DFT results

A surface O atom (bonded to 2 Hf, and to Zn of the adsorbate; level with the adsorbate-free surface's top heavy atom; one of 2 alike) beside intact adsorbed ZnEt2 on clean monoclinic HfO<sub>2</sub>(001) surface (adsorbed at an areal density of 0.95/nm²) was studied in r²SCAN on r²SCAN+rVV10 geometries (remark: the surface is metastable, as it has a lower form), where its ground-state partial charge on O from Bader analysis equals -1.30 e and its final-state Bader charge of O, including the core-hole charge equals -0.79 e.